Q: What does DFT-r2SCAN give for Sn2Nb5Ta [P-4m2]?
A: The CIELAB lightness is 79, the CIELAB a* is 1, the b* (CIELAB color) is 2 and the C*_ab is 2.

Task: estimate the r2SCAN+rVV10 result for InAsSe3 [Cmc21].
Answer: average Bader charge of In 1.20 e, average Bader charge of As 0.62 e and average Bader charge of Se -0.61 e

Task: estimate the DFT-r2SCAN result for HfZr [C2/m].
Answer: ε″ (interband, 3 eV) 18 and ε″ (interband, 5 eV) 7.1

Q: What does DFT-r2SCAN give for Pd6La2Si [P-3m1]?
A: The size of the Pd NMR quadrupolar coupling C_Q is 176 MHz, the highest-frequency Pd NQR line is 48.7 MHz, the EFG tensor eigenvalue V_zz for Si is -2.79 ×10²¹ V/m² and the EFG asymmetry parameter η at the Si site is 0.00.

Q: What does DFT-r2SCAN give for SnAu2BaSi [P4/nmm]?
A: The reflectance at 450 nm is 49 %, the reflectance at 550 nm is 50 %, the reflectance at 633 nm is 46 % and the reflectance at 650 nm is 48 %.

Q: What does r2SCAN+rVV10 give for RuCa4 [Ibam]?
A: The DOS(E_F) is 0.79 per eV per atom.

Q: What does r2SCAN+rVV10 give for CsKSn2Sb2 [P3m1]?
A: The size of the K NMR quadrupolar coupling C_Q is 0.822 MHz and the highest-frequency K NQR line is 0.411 MHz.

Q: What does DFT-r2SCAN give for HfCrKS4 [P2/m]?
A: The number of 3p electrons per potassium atom in filled states is 6.0, the VBM-referenced center of mass of the occupied K 3p partial DOS is -13.66 eV, the number of 3d electrons per chromium atom in filled states is 4.7, the VBM-referenced center of mass of the occupied Cr 3d partial DOS is -2.00 eV, the number of 5d electrons per hafnium atom in filled states is 2.6 and the number of 3p electrons per sulfur atom in filled states is 4.8.

Q: What does DFT-r2SCAN give for Hf2Ru3Sn [P4/mmm]?
A: The ε″ (interband, 3 eV) is 20 and the ε″ (interband, 5 eV) is 12.

Task: estimate the DFT-r2SCAN result for Ir6Hf5Mg [Immm].
Answer: DOS at the Fermi level (SOC included) 0.48 per eV per atom and E_coh (SOC) 6.79 eV/atom

Task: estimate the DFT-r2SCAN result for Ru4MnV5 [P4/mmm].
Answer: unscreened free-electron (Drude) plasma energy 4.73 eV, minimum unscreened plasma energy over polarizations 3.55 eV, lowest plasmon energy 10.83 eV, solar energy absorption of an opaque layer 37 %, daylight transmittance of a 10 nm film 14 % and bandwidth of hyperbolic dispersion 0.00 eV

Q: What does r2SCAN+rVV10 shifted to the HSE06 gap give for CdYCsSe3 [Cmcm]?
A: The threshold energy for direct absorption of 1 per micrometer is 3.22 eV, the theoretical optical absorption onset relative to E_g is 0.08 eV, the threshold energy for direct absorption of 10 per micrometer is 3.64 eV, the α_direct at λ = 589 nm is 0.00 per μm and the theoretical maximum power conversion efficiency of a 0.5 μm thick solar cell from direct absorption is 2.7 %.